DFT results

monoclinic hafnium oxide, In atom occupying a Hf lattice site (In(Hf)), charge -1, atom: O with 3 Hf at 2.11 to 2.19 Å and 1 In at 2.39 Å, 2.4 Å from the defect
functional: HSE06 ΔSCF on r2SCAN geometries
remark: such values missed their lab check
O 1s binding energy shift with respect to the corresponding site in the pristine bulk: -0.56 eV
O 1s XPS chemical shift vs. the mean of all oxygen sites in the defect-free crystal: -0.30 eV

elementary step Rh(CH2CHCH)(CO)2* → Rh(CO)2* + CH2CHCH* on Rh(111) at an O precoverage of 9.9 nm⁻², 1.01 nm² cell
functional: RPBE//rev-vdW-DF2
remark: this method puts whole depositions too far uphill; the layer rearranges into a higher form than its reference, and a lower one may exist; the search may have missed a lower arrangement of the layer
reaction energy at infinite separation of the adsorbed species: -0.27 eV